Calculated properties

Within rev-vdW-DF2, HgS (Cmcm) (on the lattice of PbS) (remark: doubtful) is found to have an electronic density of states near the Fermi level (within about 0.2 eV) of 0.180 states/eV per atom.